Calculated properties

Crystal & Method & Remark & Result \\
\hline
P6$_{3}$/mmc Ti(10-11) on top of F-43m CuI(110) & r²SCAN+rVV10 with HSE06 band edges & this method failed a lab check: a barrier's change between two metals on one substrate & Schottky barrier Φ$_{n}$ 1.23 eV; Schottky barrier Φ$_{p}$ 1.32 eV \\
amorphous TiZrO4 on 4H-SiC & r²SCAN with hybrid band edges & a learned potential made the glass; this method failed a lab check: barrier for electrons & conduction-edge offset (TiZrO$_{4}$ relative to 4H-SiC) -0.161 eV \\